CH2CH adsorbate on a Ni/Si-terminated NiSi(010) slab (bulk axes b < a < c)
functional: r2SCAN+rVV10//rev-vdW-DF2
remark: the same calculation in rev-vdW-DF2 missed its lab check
E_f (vs. CH4(g), H2(g)): 1.32 eV